Computed values

PBEsol predicts that the (110) surface of epsilon-Ti2N [P42/mnm] (10.4 Å film) has a work function of 3.6 eV.
r2SCAN predicts that a (110) film of FePd2Zn (about 8 Å thick) has a work function of 4.6 eV.
PBEsol gives the (11-20) surface of Li3NdBi2 [P-3m1] (4.7 Å film) (remark: doubtful) a work function of 3.7 eV.
r²SCAN+SOC predicts that the (110) surface of La3Zn2Al [P4/mmm] (7.8 Å film) has a work function of 3.1 eV.
HSE06 predicts that a (110)-oriented Zr₄FeCu₃ surface [P4/mmm] (t_film = 11.3 Å) (remark: doubtful) has a work function of 3.7 eV.
rev-vdW-DF2 gives the (0001) surface of TaIr3 [R-3m] (11.1 Å film) a work function of 5.6 eV.
PBEsol gives a (110) slab of Nb₂WMo (around 9 angstroms thick, outermost molybdenum swapped out for tantalum) a work function of 4.7 eV.
r2SCAN predicts that a (100) film of CaPdNiP2 (about 8 Å thick, with Ba for the outermost Ca) has a work function of 3.0 eV.
HSE06 gives a (001)-oriented TaV₂Ge₆ surface [C222] (t_film = 13.2 Å) (remark: doubtful) a work function of 4.4 eV.
PBEsol gives a (010)-oriented CuGe₂P₃ surface [Cc] (t_film = 5.7 Å) (remark: doubtful) a work function of 5.1 eV.
LDA predicts that a (110)-oriented MoNi₂Zn surface [P4/mmm] (t_film = 7.4 Å) has a work function of 4.8 eV.
mBEEF gives the (001) surface of YNiIn2 [Cmcm] (14.5 Å film) a work function of 4.2 eV.
r2SCAN predicts that the (110) surface of Sc4ZrPd5 [P4/mmm] (6.8 Å film) has a work function of 3.7 eV.
PBEsol gives the (001) surface of alpha-Sr2VO4 [I4/mmm] (12.6 Å film) a work function of 1.8 eV.
PBEsol predicts that the (100) surface of Ti5Au2Al [I4/mmm] (10.0 Å film) has a work function of 4.1 eV.
r2SCAN gives the (110) surface of Cr2Rh3Zn [P4/mmm] (8.5 Å film) (remark: doubtful) a work function of 4.5 eV.